Computed values

DFT-HSE06 run on FeSi2 [Cmce] finished: longest distance from Fe to its first shell of neighbours = 2.413 Å